Task: estimate the r2SCAN result for Zr$_2$CBi (P6$_3$/mmc, No. 194).
Answer: shear modulus 54.1 GPa, Young's modulus 142 GPa, Poisson ratio 0.31, density 8.90 g/cm³, hydrostatic bulk modulus 128 GPa and universal anisotropy index 0.74

Task: estimate the r²SCAN+U result for FeSbO$_4$ (Cmmm, No. 65).
Answer: shear modulus 103 GPa, Young's modulus 265 GPa, Poisson ratio 0.28, density 6.01 g/cm³, hydrostatic bulk modulus 196 GPa and universal anisotropy index 1.4
As measured, FeSbO4 (rutile, P42/mnm) has a density of 6 g/cm³ (powder).

Q: What does r2SCAN give for Zr$_3$C$_2$Bi (P6$_3$/mmc, No. 194)?
A: The shear modulus is 83.3 GPa, the Young's modulus is 210 GPa, the Poisson ratio is 0.26, the density is 8.33 g/cm³, the hydrostatic bulk modulus is 147 GPa and the universal anisotropy index is 0.01.

Task: estimate the r2SCAN result for Ti$_3$Cu$_4$Si$_2$ (P$\bar{6}$2m, No. 189).
Answer: shear modulus 87.0 GPa, Young's modulus 221 GPa, Poisson ratio 0.27, density 6.20 g/cm³, hydrostatic bulk modulus 161 GPa and universal anisotropy index 0.37

Task: estimate the r2SCAN result for BaVO$_2$(PO$_4$) (P2$_1$/c, No. 14).
Answer: shear modulus 33.6 GPa, Young's modulus 87.4 GPa, Poisson ratio 0.30, density 4.21 g/cm³, hydrostatic bulk modulus 68.5 GPa and universal anisotropy index 0.84

Task: estimate the r2SCAN result for Ni$_7$AlP$_2$ (I4/mmm, No. 139).
Answer: shear modulus 89.3 GPa, Young's modulus 234 GPa, Poisson ratio 0.31, density 7.30 g/cm³, hydrostatic bulk modulus 203 GPa and universal anisotropy index 0.14

Q: What does r²SCAN+rVV10 give for C$_8$H$_4$O$_6$U (C2/c, No. 15)?
A: The shear modulus is 10.2 GPa, the Young's modulus is 27.3 GPa, the Poisson ratio is 0.34, the density is 3.34 g/cm³, the hydrostatic bulk modulus is 22.3 GPa and the universal anisotropy index is 4.4.

Q: What does r2SCAN give for NdMnSi (P4/nmm, No. 129)?
A: The shear modulus is 53.2 GPa, the Young's modulus is 129 GPa, the Poisson ratio is 0.21, the density is 6.00 g/cm³, the hydrostatic bulk modulus is 74.9 GPa and the universal anisotropy index is 0.26.

Task: estimate the r2SCAN result for Ba$_2$BiScO$_6$ (Fm$\bar{3}$m, No. 225).
Answer: shear modulus 88.6 GPa, Young's modulus 219 GPa, Poisson ratio 0.24, density 7.04 g/cm³, hydrostatic bulk modulus 138 GPa and universal anisotropy index 0.01

Task: estimate the r2SCAN result for Rh$_6$CuAl$_5$ (Cmmm, No. 65).
Answer: shear modulus 112 GPa, Young's modulus 286 GPa, Poisson ratio 0.28, density 8.63 g/cm³, hydrostatic bulk modulus 215 GPa and universal anisotropy index 0.08

Q: What does r2SCAN give for TaNb$_2$Au$_2$ (I4/mmm, No. 139)?
A: The shear modulus is 66.2 GPa, the Young's modulus is 178 GPa, the Poisson ratio is 0.35, the density is 14.3 g/cm³, the hydrostatic bulk modulus is 194 GPa and the universal anisotropy index is 0.53.

Task: estimate the r2SCAN result for Pd$_2$Se$_3$ (R$\bar{3}$c, No. 167).
Answer: shear modulus 24.9 GPa, Young's modulus 69.1 GPa, Poisson ratio 0.39, density 7.31 g/cm³, hydrostatic bulk modulus 99.6 GPa and universal anisotropy index 0.24

Q: What does r2SCAN give for ScZrRu2 (Fm-3m)?
A: The shear modulus is 82.7 GPa, the Young's modulus is 215 GPa, the Poisson ratio is 0.30, the density is 8.39 g/cm³, the hydrostatic bulk modulus is 177 GPa and the universal anisotropy index is 0.44.

Task: estimate the r2SCAN result for La$_2$N$_2$Se (C2/c, No. 15).
Answer: shear modulus 50.7 GPa, Young's modulus 127 GPa, Poisson ratio 0.25, density 6.35 g/cm³, hydrostatic bulk modulus 83.2 GPa and universal anisotropy index 0.34

Task: estimate the r2SCAN result for BaZn$_2$Ga (Amm2, No. 38).
Answer: shear modulus 21.9 GPa, Young's modulus 56.3 GPa, Poisson ratio 0.29, density 5.88 g/cm³, hydrostatic bulk modulus 43.8 GPa and universal anisotropy index 0.91

Task: estimate the r2SCAN result for CaPd$_2$Zn$_9$ (I4$_1$/amd, No. 141).
Answer: shear modulus 21.0 GPa, Young's modulus 58.8 GPa, Poisson ratio 0.40, density 7.37 g/cm³, hydrostatic bulk modulus 95.2 GPa and universal anisotropy index 2.3

Task: estimate the r²SCAN+U result for NiV(BO$_3$)$_2$ (P$\bar{1}$, No. 2).
Answer: shear modulus 91.0 GPa, Young's modulus 235 GPa, Poisson ratio 0.29, density 4.30 g/cm³, hydrostatic bulk modulus 178 GPa and universal anisotropy index 0.81

Task: estimate the r2SCAN result for Mg$_3$Ag$_8$ (C2/m, No. 12).
Answer: shear modulus 29.7 GPa, Young's modulus 80.0 GPa, Poisson ratio 0.35, density 8.08 g/cm³, hydrostatic bulk modulus 86.8 GPa and universal anisotropy index 2.1

Q: What does r2SCAN give for TaV$_2$PtN (P4/mmm, No. 123)?
A: The shear modulus is 139 GPa, the Young's modulus is 349 GPa, the Poisson ratio is 0.26, the density is 12.3 g/cm³, the hydrostatic bulk modulus is 241 GPa and the universal anisotropy index is 0.15.

Q: What does r2SCAN give for LaSc4Ag5 (P4/mmm)?
A: The shear modulus is 31.0 GPa, the Young's modulus is 82.4 GPa, the Poisson ratio is 0.33, the density is 6.72 g/cm³, the hydrostatic bulk modulus is 80.0 GPa and the universal anisotropy index is 0.61.

Q: What does r2SCAN give for FeSi-type RuSi?
A: The shear modulus is 114 GPa, the Young's modulus is 292 GPa, the Poisson ratio is 0.28, the density is 8.24 g/cm³, the hydrostatic bulk modulus is 223 GPa and the universal anisotropy index is 0.55.
When it is measured, the density is 8.25 g/cm³ (FeSi type).

Q: What does r2SCAN give for YPd9Sn2 (P4/mmm)?
A: The shear modulus is 60.4 GPa, the Young's modulus is 160 GPa, the Poisson ratio is 0.33, the density is 10.8 g/cm³, the hydrostatic bulk modulus is 156 GPa and the universal anisotropy index is 0.35.

Task: estimate the r²SCAN+rVV10 result for BaPt$_2$As (I$\bar{4}$2d, No. 122).
Answer: shear modulus 17.9 GPa, Young's modulus 50.1 GPa, Poisson ratio 0.40, density 9.21 g/cm³, hydrostatic bulk modulus 74.5 GPa and universal anisotropy index 3.7

Q: What does r2SCAN give for MgPd$_3$Au$_2$ (Cmmm, No. 65)?
A: The shear modulus is 45.9 GPa, the Young's modulus is 125 GPa, the Poisson ratio is 0.36, the density is 12.8 g/cm³, the hydrostatic bulk modulus is 148 GPa and the universal anisotropy index is 2.0.

Task: estimate the r²SCAN+rVV10 result for Zn$_3$Sb$_2$(NH$_3$)$_{12}$S$_8$·2NH$_3$ (P$\bar{1}$, No. 2).
Answer: shear modulus 5.8 GPa, Young's modulus 15.4 GPa, Poisson ratio 0.33, density 2.07 g/cm³, hydrostatic bulk modulus 13.7 GPa and universal anisotropy index 1.2

Q: What does r2SCAN give for LiHoGe (P$\bar{6}$2m, No. 189)?
A: The shear modulus is 53.5 GPa, the Young's modulus is 126 GPa, the Poisson ratio is 0.18, the density is 6.78 g/cm³, the hydrostatic bulk modulus is 65.1 GPa and the universal anisotropy index is 0.23.

Task: estimate the r2SCAN result for CaMgZnIn (F$\bar{4}$3m, No. 216).
Answer: shear modulus 24.7 GPa, Young's modulus 62.5 GPa, Poisson ratio 0.27, density 4.48 g/cm³, hydrostatic bulk modulus 44.5 GPa and universal anisotropy index 1.5

Q: What does r2SCAN give for KCdB$_3$O$_6$ (C2/c, No. 15)?
A: The shear modulus is 12.2 GPa, the Young's modulus is 33.5 GPa, the Poisson ratio is 0.38, the density is 3.26 g/cm³, the hydrostatic bulk modulus is 40.3 GPa and the universal anisotropy index is 5.3.

Q: What does r²SCAN+rVV10 give for Cu$_3$NbTe$_2$Se$_2$ (Cmm2, No. 35)?
A: The shear modulus is 26.0 GPa, the Young's modulus is 64.1 GPa, the Poisson ratio is 0.24, the density is 6.05 g/cm³, the hydrostatic bulk modulus is 40.1 GPa and the universal anisotropy index is 0.10.

Task: estimate the r2SCAN result for Mg$_2$Au$_4$ZnAl (R$\bar{3}$m, No. 166).
Answer: shear modulus 25.7 GPa, Young's modulus 71.6 GPa, Poisson ratio 0.39, density 11.6 g/cm³, hydrostatic bulk modulus 112 GPa and universal anisotropy index 5.3

Task: estimate the r²SCAN+rVV10 result for Ba2IrSbN (P4/mmm).
Answer: shear modulus 35.7 GPa, Young's modulus 91.0 GPa, Poisson ratio 0.27, density 7.34 g/cm³, hydrostatic bulk modulus 58.4 GPa and universal anisotropy index 3.0

Q: What does r2SCAN give for NbVCo$_2$Ge$_2$ (Pm, No. 6)?
A: The shear modulus is 103 GPa, the Young's modulus is 261 GPa, the Poisson ratio is 0.27, the density is 7.80 g/cm³, the hydrostatic bulk modulus is 193 GPa and the universal anisotropy index is 0.00.